When RaSb2O6 (P-31m) is calculated with r²SCAN, the formation energy is -2.04 eV per atom. We ran vdW-DF-cx on BaLa3Sr4Zn2 (Amm2) (remark: doubtful: it includes the strain energy of another functional's geometry) and found that its formation energy is 0.01 eV per atom. We ran HSE on CaScTiPt2 (I-4m2) (remark: doubtful: it includes the strain energy of another functional's geometry) and found that its formation energy is -0.96 eV per atom. When Ca2LaYAg2Te6 (C2/m) is calculated with LAK (remark: doubtful: it includes the strain energy of another functional's geometry), the formation energy is -1.24 eV per atom. We ran r2SCAN+rVV10+SOC on ScPtAgZn (F-43m) and found that its formation energy is -0.63 eV per atom. When MgZnCd4S2Se4 (Cm) is calculated with PET-OMAD-S (machine-learned potential), the formation energy is -0.72 eV per atom. We ran r2SCAN+D3(BJ) on ScGeTaO6 (P42nm) and found that its formation energy is -2.91 eV per atom. When Zr2Au2In (P42/mnm) is calculated with SOGGA11, the formation energy is -0.66 eV per atom. We ran MACE-MPA-0 (machine-learned potential) on Hf3NbCN2 (Imm2) and found that its formation energy is -1.23 eV per atom. When a freestanding sheet of Y2O2BrI (P4mm) (layer count 1) is calculated with r2SCAN+D3(BJ), the formation energy is -3.22 eV per atom. When Mg3IrCu (Cmcm) is calculated with HSE (remark: doubtful: it includes the strain energy of another functional's geometry), the formation energy is -0.25 eV per atom. We ran r²SCAN on Bi4Al3GaO12 (P2) and found that its formation energy is -2.17 eV per atom.